ZrNbGe (space group I4/mmm), compare: elements; GGA-PBE; volume in PBE: 18.75 Å³ per atom; formation energy in PBE: -0.705 eV per atom
KSrCrF6 (space group R3); r²SCAN+U; volume: 17.1 Å³/atom
InIr2PS3 (space group Ima2); r²SCAN; volume: 19.3 Å³/atom
β-tricalcium dinitride; HSE; energy of formation: -0.73 eV/atom; vs experimental value: Ca3N2 (Ia-3): formation enthalpy -431 kJ/mol (298 K)